Within the study of a defect (r2SCAN, against HSE06's band edges), a H_{i} center in InBi3O6 (space group No. 148) is found to have a mid-gap defect formation energy in the most favourable chemical-potential limit of 0.53 eV.
A H_{i} center in Pd5B (space group No. 14) was studied in r2SCAN, where its interstitial hydrogen binding energy equals 0.10 eV, its relaxation volume Ω_rel of an interstitial hydrogen atom equals 3.8 Å³ and its change in total magnetization of the cell upon insertion of one H atom equals 0.00 Bohr magnetons.
Within r2SCAN+rVV10, Sr2TcO4 (space group I4/mmm) is found to have a total magnetic moment per atom of 0.00 μ_B/atom.
a (110)-oriented InMg2AgS4 surface (space group No. 31) (slab: large) was studied in the study of adsorption in HSE06 (starting from r2SCAN's structures), where its energy of adsorption of H2O from the Heyd–Scuseria–Ernzerhof (HSE06) functional equals -1.18 eV.
a (110)-oriented IrCoV6 surface (space group No. 200) was studied in r2SCAN, where its surface formation energy equals 3.22 J/m².
Within r2SCAN+rVV10, a neutral V_{O} center in Tl3AsO4 (space group No. 173) is found to have a total magnetic moment change ΔM upon vacancy formation of 0.00 Bohr magnetons.
CdCu2 Laves phase (space group No. 194) was studied in r2SCAN, where its modulus of elasticity in shear equals 33 GPa and its Young's modulus (Y) equals 90 GPa.
Ag7Mg12Sr2 (space group No. 174) was studied in r2SCAN+rVV10, where its total magnetic moment per atom equals 0.00 μ_B/atom.
Within the study of adsorption in BEEF-vdW (on RPBE's structures), a (01-18)-oriented InAg4Mg3 surface (space group No. 166) (slab: large) is found to have a σ_BEEF-vdW(ΔE_ads(H)) of 0.13 eV, a BEEF-vdW uncertainty in the adsorption energy of CO of 0.13 eV and a standard deviation of E_ads(H) − E_ads(CO) over the BEEF-vdW ensemble of 0.10 eV.
a (10-1)-oriented Pt2SrAs2 surface (space group No. 14) was studied in r2SCAN, where its surface formation energy equals 0.68 J/m².
GdHCl2 (space group No. 11) was studied in HSE06, where its calculated minimum direct band gap equals 4.55 eV.
The (010) surface of Sr3Ag2Ga9 (space group Immm) was studied in r2SCAN, where its surface formation energy equals 0.85 J/m².
GaIr2Ca2 (space group No. 71) was studied in r2SCAN+rVV10, where its E_form equals -0.60 eV per atom.
a (111)-oriented VZrO4 surface (space group No. 13) was studied in r2SCAN, where its surface formation energy equals 1.25 J/m².
Ir6Hf2H (space group No. 225) was studied in r2SCAN, where its B0 equals 299 GPa.
V3In12SbO28 (space group No. 1) (no spin) was studied in r2SCAN, where its atomic volume equals 12.0 Å3/atom.
Within the study of adsorption in HSE06 (starting from r2SCAN's structures), a (110)-oriented chalcopyrite MgSiAs2 surface is found to have an energy of adsorption of CO from the Heyd–Scuseria–Ernzerhof (HSE06) functional of -0.43 eV.
Within r2SCAN, the (111) surface of Fe5SiB2 (space group I4/mcm) is found to have a surface formation energy of 2.47 J/m².
Within r2SCAN, Mg3Pd4Sb (space group R-3m) is found to have an E_form of -0.67 eV per atom.
IrB26N27 (space group Cm) was studied in r2SCAN+rVV10, where its modulus of elasticity in shear equals 94 GPa and its Young's modulus (Y) equals 231 GPa.
a (001)-oriented ScB4 surface (space group No. 127) was studied in LDA, where its surface formation energy equals 2.24 J/m².
a (0001)-oriented SnSb2Te3 surface (space group No. 156) was studied in r2SCAN+rVV10, where its surface formation energy equals 0.17 J/m².
HfZr3O8 (space group P1) was studied in DD-r2SCANH with spin-orbit coupling, where its calculated energy gap equals 6.04 eV.
Within r2SCAN, NdCo12B6 (space group R-3m) (remark: 4f levels left out) is found to have a calculated energy gap of 0.00 eV.
Pb4SCl6 (space group No. 8) was studied in an optimally tuned hybrid (PBE-based, with a spin-orbit correction), where its calculated energy difference ΔEg between the smallest direct and fundamental band gaps using the optimally tuned (OT) hybrid equals 0.05 eV.
Within r2SCAN, Tl2Ag2GeTe4 (space group Ibam) is found to have a mass per unit volume of 6.97 g cm⁻³, an energy above the convex hull of competing phases of 16 meV atom⁻¹ and an energy of cohesion of 2.74 eV per atom.
Tl2CdTe2 (space group P21/c) was studied in a fit to the RPA's screening (on r2SCAN's bands), where its inverse screening length equals 1.14 Å⁻¹.
SnHgAg2Se3S (space group No. 1) was studied in r2SCAN+rVV10, where its atomic volume equals 26.1 Å3/atom.
Within r2SCAN, against HSE06's band edges, a F_{i} center in Bi6Ca4O13 (space group No. 38) is found to have an EC − ED of 1.94 eV, an acceptor level position above Ev of 0.96 eV and a depth of the defect's deepest level from the nearer band edge of 0.96 eV.
Within r2SCAN, a (001)-oriented Ni5Hf3 surface (space group No. 63) (remark: on the Ni side of (001), C next to Hf, H to Hf and Ni) is found to have a DFT-r2SCAN reaction barrier for CH4 dissociation starting from the free molecule and clean surface of 0.679 eV and an energy of the CH4 dissociation transition state with the r2SCAN functional of 0.68 eV.
popovite (Cu5O10As2) was studied in r2SCAN+U+rVV10, where its mass per unit volume equals 5.42 g cm⁻³ and its energy above the convex hull of competing phases equals 12 meV atom⁻¹.
Ta3Si4 (space group No. 139) was studied in r2SCAN, where its atomic volume equals 15.1 Å3/atom.